DFT results

A copper-on-silicon substitution in andalusite (Al2SiO5) (1/4 substitution) was studied in PBEsol, where its energy of substitution equals 9.93 eV.

Within LDA, an aluminum-on-silicon substitution (next to 6 Sc and 3 Zr) in ScZrSi (P31m) (1/18 substitution) is found to have an electronic DOS in a window of about ±0.4 eV centered on the Fermi energy of 1.113 states/eV per atom.

Ba6Au3As2P (Immm) was studied in PBEsol, where its volume per atom equals 29.7 Å3/atom.

Within HSE06, the (0001) surface of AuAl (P63/mcm) (4.8 Å film) (remark: doubtful) is found to have an electronic DOS in a window of about ±0.2 eV centered on the Fermi energy of 0.288 states/eV per atom.

A neutral aluminum antisite on the zinc site in Zn2CrAl3O8 (R-3m) (supercell size: 28 atoms, reference: pure elements) was studied in HSE06 (remark: doubtful: it includes the strain energy of another functional's geometry), where its ΔEf equals -0.54 eV.

Within HISS, NbMoGe4 (C2/m) is found to have an electronic DOS in a window of about ±0.4 eV centered on the Fermi energy of 0.239 states/eV per atom.

A hafnium-on-lanthanum substitution in LaPd4Al (Cmmm) (1/6 substitution) was studied in BEEF-vdW (remark: doubtful: it includes the strain energy of another functional's geometry), where its energy of substitution equals 2.13 eV.

Within r²SCAN, a substitutional iridium dopant in hcp cobalt (1/36 substitution) is found to have a unit-cell edge length a of 2.479 Å, a length of lattice vector c of 4.032 Å, a doped-site bond distance d_avg, averaged over the 12 nearest neighbours of 2.520 Å and a relative change in volume per atom of 1.433 %.

The neutral strontium vacancy in Sr2Ag2ZrS5 (C2/m) (supercell size: 30 atoms, reference: pure elements) was studied in LDA (remark: doubtful: it includes the strain energy of another functional's geometry), where its ΔEf equals 5.88 eV.

The (110) surface of Ba2PN3 (Cmcm) (5.5 Å film) was studied in HSE06, where its EA equals 1.59 eV.

A (110) film of MgScRhPd (thickness of about 11 Å, with substitution of the outermost Mg by Cd) was studied in v2-sregTM, where its electronic DOS in a window of about ±0.2 eV centered on the Fermi energy equals 0.422 states/eV per atom.

A neutral Zn-on-Co antisite in YCo2Zn10 (C2/m) (26-atom cell, from the pure elements) was studied in SOGGA (remark: doubtful: it includes the strain energy of another functional's geometry), where its ΔEf equals -0.26 eV.

The (100) surface plane of CsPb2F5 (I4/mmm) (thickness t = 4.7 Å) was studied in HSE06 (remark: doubtful: the cells may differ in a second way, such as a distortion that only some of them made, so their differences needn't come from the stated change), where its theoretical VBM–CBM gap equals 5.80 eV.

Within r²SCAN, the (010) surface plane of Ti3MoGa2 (Cmmm) (thickness t = 12.9 Å) is found to have an electron work function of 4.31 eV.

Within HSE06, a sulfur-on-nitrogen substitution in Na5MoNO4 (Cmcm) (1/4 substitution) is found to have a unit-cell edge length a of 9.894 Å, a b-axis lattice constant of 5.870 Å, a length of lattice vector c of 10.66 Å, an average distance from the impurity site to its closest neighbour of 2.297 Å and a relative change in volume per atom of 2.493 %.

Within r²SCAN, a hafnium-on-indium substitution in InGaS3 (P61) (1/6 substitution) is found to have a total spin moment ms of the cell of 1 Bohr magnetons and a maximum spin magnetic moment on a single atom of 0.262 Bohr magnetons.